orthorhombic Zn5S4Se [Imm2] / PBEsol / volume 19.8 Å³/atom
monoclinic Li4VCO6 [C2] / PBEsol / volume 9.6 Å³/atom
monoclinic HfGe3O8 [P2] / PBEsol / calculated smallest direct gap 2.683 eV
monoclinic HfZrCN [P2/m] / PBEsol / volume 12.1 Å³/atom
alpha-gadolinium metaborate / PBEsol / calculated band gap 3.07 eV
hexagonal Cd4HgSe5 [P63mc] / MACE-MPA-0+D3(BJ) (machine-learned potential) / volume 29.1 Å³/atom
cubic LuHgSn [F-43m] / rSCAN / energy of formation -0.25 eV/atom
tetragonal PbSnO2 [P4mm], +2% uniaxial strain along [001], other dimensions held / PBE+D3 / mean electron mass 0.30 m_e